Calculated properties

Compound  Symmetry  System  Theory  DOS within ~0.2 eV of E_F [states/eV per atom]
Ga2Ni2LuC  I4/mmm, #139  -  DFT (r2SCAN)  0.438
ZnCuAs  F-43m, #216  -2% (001) biaxial strain  PBE+D3(BJ)  0.119